Computed values

formula, space group, method, remark, harmonic average of the effective mass of holes over crystal directions [m₀]
Li₆ZnS₄, "P6₃mc, #186", r2SCAN, -, 0.745
CsKMgSe₂, "P4̄m2, #115", PBEsol+SOC, doubtful, 1.300